* amorphous ternary oxide containing indium and zinc in a mole ratio of 2 to 1, O atom (neighbours Zn at 1.88 Å (which has 5 O), Zn at 1.90 Å (4 O), In at 2.05 Å (5 O)), defect-free, melt-quenched sample 8: LAK ΔSCF on r2SCAN geometries (remark: not checked against measurements; a learned potential made the glass) O 1s chemical shift in binding energy, referenced to the average of all O sites in the defect-free film -0.66 eV